DFT results

GeWO4 (C2/c) by r2SCAN+U → volume 12.7 Å³ per atom
Pt2TiAl (Pmmn) by r2SCAN → volume 15.0 Å³ per atom